First-principles data

CoSi2(111)-Si surface carrying an atomic Co adlayer, surface cell area 1.12 nm²
functional: optB88-vdW//rev-vdW-DF2
remark: not checked against measurements; the surface itself rearranges; at best metastable in rev-vdW-DF2; lies above a mixture of thinner and denser layers in rev-vdW-DF2
mean formation energy per adsorbate (13.5 per nm², against Co(s)): 0.27 eV
mean formation energy per adsorbate (16.1 per nm², against Co(s)): 0.30 eV
mean formation energy per adsorbate (21.5 per nm², against Co(s)): 0.32 eV

an adlayer of ScCp on Sc/Si-terminated ScSi(010) (axes c < a < b), 1.6 nm² cell
functional: r2SCAN+rVV10//rev-vdW-DF2
remark: not checked against measurements; the program warned about an electronic state; may be too high, as it was run without spin
mean formation energy per adsorbate (5.0 per nm², against Sc(s), CH4(g) and H2(g)): 4.79 eV

adsorbed layer of F atoms on Co(0001), surface cell area 0.85 nm²
functional: optB88-vdW//rev-vdW-DF2
remark: not checked against measurements; at best metastable in rev-vdW-DF2; may be far too high, as forms that rebuild the surface were set aside
mean formation energy per adsorbate (21.2 per nm², against F2(g)): -1.69 eV

adsorbed layer of O atoms on Cu(111), surface cell area 0.9 nm²
functional: r2SCAN+rVV10//rev-vdW-DF2
remark: the surface itself rearranges; at best metastable in rev-vdW-DF2; may be too high, as it was run without spin
mean formation energy per adsorbate (8.9 per nm², against O2(g)): -1.64 eV

I/δ-Ni2Si(100), Ni-terminated, axes b < a < c, surface cell area 1.05 nm²
functional: optB88-vdW//rev-vdW-DF2
remark: not checked against measurements
mean formation energy per adsorbate (6.7 per nm², against I2(g)): -1.46 eV
mean formation energy per adsorbate (7.6 per nm², against I2(g)): -1.43 eV

aluminum adlayer on aluminum-terminated RuAl(100), surface cell area 1.07 nm²
functional: rev-vdW-DF2
remark: not checked against measurements; at best metastable in rev-vdW-DF2
mean formation energy per adsorbate (14.9 per nm², against Al(s)): 0.03 eV
mean formation energy per adsorbate (16.7 per nm², against Al(s)): 0.09 eV

adsorbed CH3CH(CH3)O on the N/Ti-terminated (100) surface of TiN, surface cell area 1.07 nm²
functional: RPBE//rev-vdW-DF2
remark: not checked against measurements; a forced packing, past saturation
mean formation energy per adsorbate (7.5 per nm², against CH4(g), H2O(g) and H2(g)): 4.04 eV

TaSi2(10-12)-Si surface carrying an atomic C adlayer, surface cell area 1.53 nm²
functional: optB88-vdW//rev-vdW-DF2
remark: not checked against measurements; the surface itself rearranges; lies above a mixture of thinner and denser layers in rev-vdW-DF2
mean formation energy per adsorbate (7.9 per nm², against CH4(g) and H2(g)): 2.01 eV
mean formation energy per adsorbate (9.8 per nm², against CH4(g) and H2(g)): 2.06 eV

adlayer of atomic Si on Si-terminated PtSi(011) (axes b < a < c), surface cell area 1.58 nm²
functional: RPBE//rev-vdW-DF2
remark: not checked against measurements; the surface itself rearranges; lies above a mixture of thinner and denser layers in rev-vdW-DF2
mean formation energy per adsorbate (7.6 per nm², against SiH4(g) and H2(g)): 0.13 eV

adlayer of acac on Mo(110), 1.12 nm² cell, acac: acetylacetonate
functional: r2SCAN+rVV10//rev-vdW-DF2
remark: not checked against measurements
mean formation energy per adsorbate (0.9 per nm², against CH4(g), H2O(g) and H2(g)): 2.62 eV
mean formation energy per adsorbate (1.8 per nm², against CH4(g), H2O(g) and H2(g)): 2.47 eV
mean formation energy per adsorbate (2.7 per nm², against CH4(g), H2O(g) and H2(g)): 2.78 eV
mean formation energy per adsorbate (3.6 per nm², against CH4(g), H2O(g) and H2(g)): 3.27 eV

surface-bound OH on the (111) facet of iridium, surface cell area 1.03 nm²
functional: optB88-vdW//rev-vdW-DF2
mean formation energy per adsorbate (1.0 per nm², against H2O(g) and H2(g)): 0.18 eV
mean formation energy per adsorbate (15.5 per nm², against H2O(g) and H2(g)): -0.10 eV

adsorbed layer of I atoms on Si-terminated tetragonal MoSi2(112), surface cell area 1.24 nm²
functional: rev-vdW-DF2
remark: not checked against measurements
mean formation energy per adsorbate (0.8 per nm², against I2(g)): -1.60 eV
mean formation energy per adsorbate (1.6 per nm², against I2(g)): -1.57 eV
mean formation energy per adsorbate (3.2 per nm², against I2(g)): -1.52 eV
mean formation energy per adsorbate (4.8 per nm², against I2(g)): -1.47 eV